Computed values

Task: estimate the RPBE + harmonic transition-state theory on rescaled r2SCAN geometries and vibrations result for diffusion of interstitial phosphorus in Ti$_{2}$AlC (space group No. 194) (in the fastest direction, within the (001) plane) (remark: not checked against measurements; most of the impurity would be trapped at vacancies, so a measured diffusivity would be lower).
Answer: base-10 logarithm of the diffusivity D (m²/s) at 100 °C -10.6, base-10 logarithm of the diffusivity D (m²/s) at 400 °C -8.6, base-10 logarithm of the diffusivity D (m²/s) at 800 °C -7.7, diffusion activation energy Q (from the slope of the Arrhenius plot at 400 °C) 0.33 eV and log₁₀ of the diffusivity prefactor in m²/s at 400 °C -6.2

Task: estimate the r2SCAN+rVV10 result for (Ca, Zr) co-doped layered hexagonal AlN with 8.33% Ca and 8.33% Zr on the cation sites, layers held flat (clamped to the wurtzite phase's (0001) plane at -2% biaxial strain, one quasi-random Al40Ca4Zr4N48 cell).
Answer: effective coordination number of aluminum 3.3, mean Al bond length 1.797 Å, effective coordination number of calcium 4.2, mean Ca bond length 2.149 Å, effective coordination number of zirconium 4.0 and mean Zr bond length 2.020 Å

Q: What does transition-state theory on rev-vdW-DF2//r2SCAN+rVV10 give for the reaction AsHC(CH3)3* → AsH* + H* + CH2C(CH3)2(g) (β-hydride elimination; the group's β H atom goes to a surface P atom that is bonded to its site) at two bonded surface atoms (In-AsHC(CH3)3 and P-H) on otherwise clean (110)-oriented InP surface (1.47 nm² cell) (remark: not checked against measurements; a lower path may exist)?
A: The base-10 logarithm of the barrier-crossing rate constant in s⁻¹ at 400 °C is -2.7, the base-10 logarithm of the barrier-crossing rate constant in s⁻¹ at 550 °C is 0.5 and the base-10 logarithm of the barrier-crossing rate constant in s⁻¹ at 700 °C is 2.7.

Task: estimate the r2SCAN+rVV10 result for the reaction H* + H* → H2(g) (recombinative desorption) at two bonded surface atoms (Ga-H and As-H) on otherwise clean (110)-oriented In$_{0.5}$Ga$_{0.5}$As surface (1.46 nm² cell) (remark: one random arrangement of the alloy).
Answer: d(H–H) at the TS (bond formed) 1.18 Å, TS bond length of the Ga–H bond that is cleaved 1.67 Å, TS bond length of the As–H bond that is cleaved 1.80 Å and lower bound on the imaginary mode frequency at the first-order saddle point 1077 cm⁻¹

Q: What does r2SCAN+rVV10 give for the etch step (*O)SiF3 + HF(g) → *OH + SiF4(g) (HF breaking the last Si-O back bond, with a neighbouring group of the surface as the proton's relay; once the site has reacted with 2 HF) on α-quartz SiO2(10-10) with 7.6 vicinal silanols per nm² (1.31 nm² cell) (remark: other bonds change too)?
A: The vibrational zero-point energy of the separated products relative to that of the separated reactants is 0.07 eV.

Task: estimate the r2SCAN result for an O atom (neighbours Zn at 1.93 Å (which has 3 O), Zn at 2.01 Å (4 O), In at 2.18 Å (6 O), In at 2.20 Å (5 O); 2.59 Å from the defect) at an O vacancy (charge +2; the missing O was bonded to 3 In and 1 Zn; nearest metals In at 2.2 Å, Zn at 2.2 Å, In at 2.5 Å, In at 2.5 Å and Zn at 3.2 Å) in non-crystalline In-Zn oxide of metal composition In:Zn = 1:2 (remark: not checked against measurements; a learned potential made the glass; includes a lasting rearrangement of the glass; without the cell's charged background, about 0.2 eV higher per unit of positive charge; with the core hole its sign may differ).
Answer: initial-state O 1s core-level binding energy shift relative to the O average in the defect-free film 0.29 eV and initial-state O 1s core-level shift (CLS) from the same atom's binding energy in the pristine structure 0.58 eV

Q: What does r2SCAN+rVV10 give for the removal of one surface atom as NH3(g) on reconstructed, initially clean β-Si$_{3}$N$_{4}$(0001) surface with 18.7 adsorbed H atoms per nm² (1.50 nm² cell) (remark: not checked against measurements; a rebuilt layer, which a real surface needn't reach; an upper bound)?
A: The lowest-energy removal cost among the sites examined, any ligands taken off the surface is 1.78 eV.

Q: What does HSE06 ΔSCF on r2SCAN+rVV10 geometries give for a C atom (in C5H7O2; bonded to H and 2 C) of reacted acetylacetone (enol) (split into C5H7O2 (on Hf) and H (on O)) on hydroxyl-terminated monoclinic HfO$_{2}$ (-111) (terminal OH: 2.3 nm⁻², bridging OH: 2.3 nm⁻², H$_{2}$O: 2.3 nm⁻²) (coverage 0.76 per nm²) (remark: not checked against measurements; other products may be lower)?
A: The ΔBE(C 1s) vs. C bonded to H and 2 C in Hacac(g) is -1.13 eV.

Q: What does PBEsol on r2SCAN geometries give for a magnesium substitutional on aluminum in niobium trialuminide (NbAl$_{3}$) (space group No. 139) (the lowest of the inequivalent sites, rich limits set by the pure elements or spontaneous vacancies, ignoring other compounds) (remark: not checked against measurements)?
A: The heat of solution of bulk magnesium at the Nb-rich limit is 0.30 eV and the heat of solution of bulk magnesium at the Al-rich limit is 0.87 eV.

Task: estimate the HSEsol result for a defect pair of an aluminum substitutional on gallium and a magnesium substitutional on gallium in β-gallium(III) oxide (in its lowest form at each charge) (remark: the supercell may bias an open shell's anisotropy; not checked against measurements).
Answer: P$_{min}$ (q = +1, E$_{F}$ at VBM), lowest principal value of the elastic dipole tensor P$_{ij}$ (P > 0 for expansion) -0.5 eV, elastic dipole P$_{mid}$ (intermediate eigenvalue, positive for outward expansion of the crystal), charge +1, E$_{F}$ = VBM 2.8 eV and P$_{max}$(q = +1, E$_{F}$ = E$_{VBM}$), largest eigenvalue of the elastic dipole tensor (positive = expansion) 4.3 eV

Q: What does r2SCAN+rVV10 give for the reaction Si-O + CH3OH → Si-OCH3 + H-O of one molecule with one Si-O bond in amorphous Si2N2O (at one 1.63 Å bond picked for a low transition state, with the attacked Si bonded to 3 O and 1 N, and the leaving O to 2 Si at an angle of 122° to the bond, in the product) (remark: a learned potential made the glass; the attacked bond doesn't fully break)?
A: The d(Si–O) between the attacked and leaving atoms is 1.96 Å, the distance from the molecule-derived O to the attacked Si site is 1.64 Å, the separation between the incoming molecule's O and the transferred H is 2.01 Å and the O(leaving)–H(transferred) distance is 0.99 Å.

Q: What does PBE0-D3(BJ) on r2SCAN+rVV10 geometries give for the reaction P=O + HCl → P(Cl)-OH of one molecule with one P=O bond in borophosphosilicate glass with three B and two P to 14 Si (modelled as Si28B6P4O75) (at one 1.45 Å bond picked as typical, with the attacked P bonded to O at 1.45, O at 1.56, O at 1.56 and O at 1.58 Å, and the double bond's O to 1 P) (remark: the same calculation in r2SCAN+rVV10 missed its lab check on reaction energies; the glass is a bond-switching model; includes a lasting rearrangement of the glass)?
A: The reaction energy relative to the gas-phase molecule and the pristine glass (negative = exothermic) is 0.64 eV.

Q: What does r2SCAN give for a Zn atom (bonded to 4 O at 1.91 to 2.04 Å) in amorphous Ga-Zn oxide (Ga:Zn = 1:2) (defect-free, quenched sample 3) (remark: such values missed their lab check; a learned potential made the glass)?
A: The electric quadrupole interaction constant C_Q(⁶⁷Zn) is 15.9 MHz and the electric-field-gradient (EFG) asymmetry η is 0.50.

Task: estimate the PBEsol ΔSCF on r2SCAN+rVV10 geometries result for a C atom (in C6H18N3Sn; bonded to 3 H and N; one of 6 alike) of reacted Sn(NMe2)4 (split into C6H18N3Sn (on Ta) and C2H6N (on Ta)) on clean, distorted cubic TaN(100) surface (coverage 0.65 per nm²) (remark: not checked against measurements; the thin slab distorts; the surface is metastable, as it has a lower form; the slab is probably too thin, so it may be 0.4 eV off; other products may be lower).
Answer: Fermi-referenced carbon 1s binding energy plus the adsorbate-free surface's work function, minus the 1s binding energy of carbon bonded to 3 H and N in gaseous Sn(NMe2)4 -1.41 eV

Task: estimate the ωB97X-D3(BJ) result for the product-side complex on the gas-phase ligand-exchange pathway from GaF$_{3}$ + SnCl$_{4}$ to GaClF$_{2}$ + SnCl$_{3}$F (singlet).
Answer: S − ΣS(free reactants) at 298 K, 1 bar -147.1 J/(mol K), fluorine–tin interatomic distance for the additional bond joining the reactants 2.18 Å, order of the additional fluorine-tin bond between the two reacting species from Mayer analysis 0.37 and sum of Hirshfeld charges on the atoms of the first reactant -0.07 e

Task: estimate the RPBE result for diffusion of the interstitial F along the coincidence interface of C54 TiSi2(001) with Si-terminated 3C-SiC(111) (matched at 3:7 surface cells, rotated by 10.7°, SiC strained by 1.6% and 1%, with a the shortest axis and c the longest) (remark: the same calculation in r2SCAN missed its lab check; an idealized interface; some host atoms leave their sites in the lowest form).
Answer: barrier height for diffusive migration along [110] 1.48 eV, in-plane migration barrier perpendicular to [110] 1.48 eV, lowest-direction migration energy relative to bulk 1.22 eV and migration barrier in the easiest direction minus the bulk's, plus the segregation energy -0.87 eV

Q: What does HSE06 give for complex of one oxygen vacancy and 2 fluorine atoms near the a-HfO$_{2}$/a-InGaZnO$_{4}$ interface (5.7 Å into the amorphous HfO2 from interface 1) (remark: one site in one model; shallow levels aren't counted; includes a wider rearrangement of the stack)?
A: The energetically favored charge state with the Fermi level at the top of the valence band of amorphous InGaZnO$_{4}$ is 2 e and the stable charge state with the Fermi level at the conduction band minimum of a-InGaZnO$_{4}$ is 0.00 e.

Task: estimate the HSE06 ΔSCF on r2SCAN geometries result for a defect pair of a calcium substitutional on gallium and a gallium interstitial in wurtzite gallium(III) nitride (space group No. 186) (charge +2, atom: Ca with 6 N at 2.09 to 2.65 Å and 5 Ga at 2.48 to 2.63 Å, part of the defect) (remark: such values missed their lab check, which had only other elements).
Answer: ΔE$_{B}$(Ca 2p) relative to Ca_Ga (q = -1) 1.33 eV

Task: estimate the HSE06 result for a defect pair of a boron substitutional on magnesium and a sodium substitutional on magnesium in magnesia (MgO) (space group No. 225) (charge +1, spin 1/2, about C1 symmetry, nucleus: O with 5 Mg at 2.02 to 2.06 Å, 3.14 Å from the atom with the most spin).
Answer: p contribution to the site's PAW-sphere spin magnetisation 0.019 electrons

Q: What does ωB97X-D3(BJ) give for the gas-phase abstraction GaF3 + SiCl3 → GaF2 + SiCl3F?
A: The first product's Hirshfeld charge on gallium is 0.60 e, the Si-F bond length in the second product (bond formed by the reaction) is 1.58 Å, the Si–F Mayer bond order in the second product (new bond) is 1.18 and the Hirshfeld charge on Si in the second product is 0.42 e.

Task: estimate the PBEsol on rescaled r2SCAN geometries result for a freestanding 1.49-nm-diameter nanowire oriented along the [100] direction of Al$_{3}$Hf (space group No. 139) (D022 structure, 40 atoms per repeat, as Al30Hf10) (remark: partly reconstructed from the ideal cut; functionals differ widely on its moments).
Answer: g(E$_{F}$), electronic density of states per atom at the Fermi level 0.664 states/(eV atom)

Task: estimate the HSE06 on r2SCAN geometries result for one excess Be atom in organosilicate low-k dielectric (SiCOH) with 1/4 of bridges as CH$_{2}$ (charge 0, mean over cells) (remark: not checked against measurements; the glass is a bond-switching model; a lower path may be missing).
Answer: activation barrier for moving 10 Å from the ground-state site 3.02 eV

Q: What does harmonic transition-state theory on r2SCAN+rVV10//rev-vdW-DF2 give for the reaction Ru(C2H5)Cp(CO)2* → Ru(C2H5)Cp(CO)* + CO* on Ru(10-15) precovered with 1.8 (Cp) per nm² (1.69 nm² cell) (remark: the same calculation in rev-vdW-DF2 missed its lab check on clean surfaces' barriers; may be too fast, as any rise to the separated fragments isn't counted)?
A: The log10 of the forward rate coefficient in s⁻¹ at 200 °C is 12.6, the log10 of the forward rate coefficient in s⁻¹ at 300 °C is 12.6, the log10 of the forward rate coefficient in s⁻¹ at 400 °C is 12.6 and the log10 γ (reaction probability per gas-phase collision with the surface, no blocking by the layer, 300 °C) is 0.0.

Task: estimate the r2SCAN+rVV10 result for a surface O atom (bonded to 2 Al; 2.8 Å below the adsorbate-free surface's top heavy atom) beside reacted acetylacetone (enol) (split into C5H7O2 (on Al) and H (on O)) on bare non-crystalline Al$_{2}$O$_{3}$ (coverage 0.90 per nm²) (remark: one small patch, and a learned potential made the glass; other products may be lower).
Answer: min. O-Al bond distance 1.72 Å and longest O–Al bond length 1.73 Å